DFT results

According to binary-encounter-Bethe (BEB) theory on Hartree-Fock orbitals with an ωB97M-V threshold, gaseous BMeI2 (name: diiodo(methyl)borane) (remark: not checked against measurements) has a total electron-impact ionization cross section at 10 eV of 0.162 Å², a total electron-impact ionization cross section at 12 eV of 1.39 Å², a total electron-impact ionization cross section at 15 eV of 3.87 Å², a total electron-impact ionization cross section at 20 eV of 7.60 Å², a total electron-impact ionization cross section at 30 eV of 12.0 Å² and a total electron-impact ionization cross section at 50 eV of 14.7 Å².
At the r²SCAN+rVV10//rev-vdW-DF2 level, the dissociation step AlH(N(CH3)2)(ad) → AlH(ad) + N(CH3)2(ad) on the Al-terminated Al3Ti(110) slab (remark: the same calculation in rev-vdW-DF2 missed its lab check) shows an E_TS − E_IS, with the adsorbed reactant as initial state of 0.90 eV.
At the r²SCAN+rVV10 level, the band of the Si-H stretch of SiH bonded to Si (one mode per cell) at the reacting site after the step Si2H5* → SiH* + SiH4(g) (at two bonded surface atoms (Si-Si2H5 and Si-H)) on otherwise hydrogen-terminated Si(110) surface (1.3 nm² supercell) (remark: the product may have lower forms) shows an ω_harm of 2094 cm⁻¹, a Morse estimate of the anharmonic vibrational wave number of 2017 cm⁻¹ and a harmonic frequency of the deuterated isotopologue (D replacing H) of 1505 cm⁻¹.
According to DFT (LDA), halite-type Al0.75Sc0.25N with indium replacing 2.08% of the host cations (cell and ions relaxed to zero stress, single Al35Sc12InN48 SQS cell) (remark: the same calculation in r2SCAN+rVV10 missed its lab check) has a relative energy with respect to the wurtzite phase of 73.7 meV per formula unit.